We ran MS0 on NbMnAl (space group P63/mmc) (spins alternating (11-20) planes) and found that its density of states within about 0.4 eV of the Fermi level is 0.643 states/eV per atom and its largest spin moment on one atom is 2.920 μB.
We ran DFT-PBEsol on MnAu2Ag6 (space group P-1) and found that its lattice constant a is 3.997 Å, its lattice constant b is 6.346 Å, its lattice constant c is 6.484 Å, its density is 12.28 g/cm³ and its mean distance to the nearest neighbour is 2.809 Å.